First-principles data

Formula  Functional  Remark  Standard deviation over sites beside voids of the energy as two hydroxyls less that as the whole molecule [eV]
interstitial H2O (molecular or as 2 OH) in a-In-Ga-Zn-O with In:Ga:Zn = 1:1:4  HSE06 (relaxed in HSE06)  a learned potential made the glass; not checked against measurements, and a related check on crystals missed  0.40
one added water molecule (whole or as two hydroxyls) in amorphous In-Ga-Zn oxide (In:Ga:Zn = 1:1:2)  DD-PBE0  a learned potential made the glass; not checked against measurements, and a related check on crystals missed  0.30
absorbed moisture (a single H2O, molecular or as two -OH groups) in low-density amorphous InGaZnO4 at 5.53 g/cc  HSE06  a learned potential made the glass; not checked against measurements, and a related check on crystals missed  0.37